DFT results

ZrGeO4 in I41md by MACE-MPA-0 (machine-learned potential) => energy of formation -2.54 eV/atom
Sn4AsSbBr2 in P2/m by PBEsol => energy of formation -0.32 eV/atom
Ti3Al3Si2C4 in P-3m1 by r2SCAN+SOC => energy of formation -0.38 eV/atom
orthorhombic Co1 P1 Ta2 in Amm2, orthorhombic by SevenNet-0 (machine-learned potential) (remark: doubtful: it relaxed to a cell whose proportions differ from the given one's by over 8%) => energy of formation -0.65 eV/atom
Sc3Zn4Si2 in P-62m by PBEsol => energy of formation -0.61 eV/atom
cubic Al4 Sc1 Ti1 in F-43m, cubic by LAK => energy of formation -0.46 eV/atom
monoclinic Hg4 S3 Se1 in Cm, monoclinic by PBEsol => energy of formation -0.20 eV/atom
orthorhombic Al2 Ga2 P3 Sb1 in Cmm2, orthorhombic by PET-OMAD-S (machine-learned potential) => energy of formation -0.34 eV/atom